{"formula": "Pb4SSe2Te", "sg": "R3m", "case": "at 6 GPa", "xc": "PBE0", "theoretical energy band gap [eV]": 1.0}
{"formula": "CsO3I", "sg": "R3m, no. 160", "xc": "PBEsol", "bulk elastic modulus [GPa]": 24}
{"formula": "ordered Cd0.25Zn0.75Te", "sg": "P-43m, no. 215", "xc": "r2SCAN", "E_form [eV atom⁻¹]": -0.6}
{"formula": "BaIr2As2", "sg": "I4/mmm, no. 139", "xc": "r2SCAN", "basal-plane ρe-ph at 300 K [micro-ohm cm]": 53.22, "300 K lattice-scattering resistivity along c [micro-ohm cm]": 46.40, "electron-phonon coupling constant λ": 0.703, "electronic mean free path at T = 300 K [nm]": 3.320}